Simulation summary

Si-site Ni at the commensurate tetragonal MoSi2(110)/TiN(111) heterointerface, Ti-terminated on the TiN side, ground-state solute site, one solute per 0.71 nm² of interface, lattice-matched at 4:9 surface cells with a 0.1° twist, TiN strained by 0.9% and 0.6%; DFT-r2SCAN (remark: an idealized interface, with no sites tried inside the TiN); closest Ni-Si separation at the solute atom 2.38 Å; closest Ni-Ti separation at the solute atom 2.53 Å; closest Ni-Mo separation at the solute atom 2.67 Å; Bader charge of solute Ni -0.63 e; Hirshfeld magnetic moment of the Ni solute 0.00 μB; V_Vor(Ni solute) 13.7 Å^3